CH3C(CH)CHC(CH2)CH3* → CH3C(CH)CHC(CH)CH3* + H* on Ru(10-15) by rev-vdW-DF2 (remark: not checked against measurements) -> reaction energy E_rxn, non-interacting separate adsorbates -0.36 eV
HCOOH* → CHOH* + O* on Mo(110) by rev-vdW-DF2 (remark: not checked against measurements) -> reaction energy E_rxn, non-interacting separate adsorbates -1.13 eV
methylated amorphous SiO2 (a model of SiOCH), with 2.8 Si-CH3 and 1.4 OH per nm², reaction O-H* + MoOF4 → O-MoOF3* + HF, 1.45 nm² cell by optB88-vdW//r2SCAN+rVV10 (remark: not checked against measurements; one patch of a glass that a learned potential made; the slab may have a lower form) -> energy of the adsorbed products relative to the separated reactants -0.61 eV, overall reaction energy, separated reactants to separated products -0.10 eV, energy required to desorb the gaseous product 0.50 eV
bare Si(001)-2×1 surface, reaction SiHCl(g) → SiHCl* (addition to dangling bonds; the Si atom bridges the two sites) at neighbouring atoms of two dimers in one row (bare Si and bare Si), in-plane supercell area 2.36 nm² by r2SCAN+rVV10 (remark: not checked against measurements; a state with two lone dangling bonds may have a lower, spin-polarized form) -> reaction energy with the separated reactants as the zero of energy, to the product -3.34 eV
CH3CHNHCH3* → CH3CNHCH3* + H* on Rh(111) by RPBE//rev-vdW-DF2 (remark: not checked against measurements) -> reaction energy E_rxn, non-interacting separate adsorbates -0.04 eV
vitreous Si3N4, reaction Si-N + HF → Si-F + H-N of one molecule with one Si-N bond, for one 1.63 Å Si–N bond chosen for its low-energy transition state, attacked Si coordinated by 4 N, leaving N by 2 Si, Si–N–Si angle 113° by PBE0-D3(BJ) on r2SCAN+rVV10 geometries (remark: the same calculation in r2SCAN+rVV10 missed its lab check on reaction energies; a learned potential made the glass; the molecule splits at another bond first; the attacked bond doesn't fully break) -> ΔE_r with respect to the isolated gas molecule and the empty glass host (exothermic if < 0) -1.01 eV
a-Ta2O5 with a surface OH coverage of 4.7 per nm², reaction [C2H3O2]H* + Ru(EtCp)2 → [C2H3O2]Ru(EtCp)* + EtCpH (Ru(EtCp)2 = bis(ethylcyclopentadienyl)ruthenium) at a full inhibitor layer of acetic acid (bound by AcOH + OH* → C2H3O2* + H2O; 3.9 per nm²), less one molecule per cell,, in-plane cell area 1.27 nm² by rev-vdW-DF2//r2SCAN+rVV10 (remark: not checked against measurements; one patch of a glass that a learned potential made; the slab has a lower form) -> energy of the adsorbed products relative to the separated reactants -0.11 eV, overall reaction energy, separated reactants to separated products 0.93 eV
reaction TaBr* → Ta* + Br* on N-terminated ε-TaN(10-11) by rev-vdW-DF2 (remark: this method puts whole depositions too far uphill) -> reaction energy E_rxn, non-interacting separate adsorbates 0.40 eV